crystal, symmetry, method, result
WV2O6, P4_2/mnm, r2SCAN+U, bulk modulus B_0 226 GPa
CsMnPuS3, Cmcm, r2SCAN+rVV10, V_zz(Cs) 5.69 ×10²¹ V/m²; asymmetry parameter η of the Cs EFG tensor 0.33; Cs quadrupolar coupling constant C_Q (absolute value) 0.472 MHz; highest zero-field quadrupole resonance frequency of the Cs nuclei 0.100 MHz; V_zz(Mn) -4.46 ×10²¹ V/m²; asymmetry parameter η of the Mn EFG tensor 0.48
Pt3Co2La8, C2/m, r²SCAN, D(E_F) with spin-orbit interaction 0.79 per eV per atom; cohesive energy with SOC 4.80 eV/atom
InTl2LiCl6, Fm-3m, r2SCAN+rVV10, cell volume per atom 24.9 Å3/atom
CaSe2O6, P21/c, r²SCAN, electron effective mass m* 2.70 m0
VPt2Ag, P4/mmm, r²SCAN, ρλ product along the least favorable axis 15.1 ×10⁻¹⁶ Ω m²
Al2Au2Y, I4/mmm, r²SCAN, shear modulus G 33.8 GPa; elastic modulus 92.3 GPa; Poisson's ratio σ 0.36; density 9.07 g/cm3; bulk modulus −V(∂P/∂V) 112 GPa; universal anisotropic index 0.46
C30H20Cd3N14S12, P-1, r2SCAN+rVV10 shifted to the HSE06 gap, zero-frequency electronic refractive index 1.92; ε_∞ 3.68; optical constant n at 589 nm 1.99; optical anisotropy Δn in the long-wavelength limit 0.252; birefringence (λ = 589 nm) 0.278; Abbe number 16